crystal & space group & theory & result \\
\hline
Rb$_3$PaNp$_3$S$_8$ & R-3m & r2SCAN+rVV10 & magnetization 0.33 T \\
NaTl$_2$TiBr$_6$ & P-1 & r2SCAN+U+rVV10 & magnetization 0.039 T \\
YGe & Cmcm & r2SCAN & magnetization 0.023 T; electron spin polarisation at ε$_F$ -18 % \\
Ti2NbZn & I4/mmm & r2SCAN & magnetization 0.12 T; electron spin polarisation at ε$_F$ 11 % \\
ZrMnGe & P4/nmm & r2SCAN & magnetization 0.79 T; electron spin polarisation at ε$_F$ 6 % \\
ScZrVNi$_3$ & R3m & r2SCAN & magnetization 0.20 T; electron spin polarisation at ε$_F$ -15 % \\
Tl$_2$InNpI$_6$ & R3 & r2SCAN+rVV10 & magnetization 0.10 T \\
C$_5$H$_4$Br$_{13}$Cu$_5$N & P-1 & r2SCAN+rVV10 & magnetization 0.020 T \\